DFT results

| Compound | Theory | Remark | ΔE‡ from the separately adsorbed reactants [eV] |
|---|---|---|---|
| BH3* + Br* → BH2* + HBr* on Mo(111) | RPBE//rev-vdW-DF2 | only an estimate, as no saddle converged | 2.39 |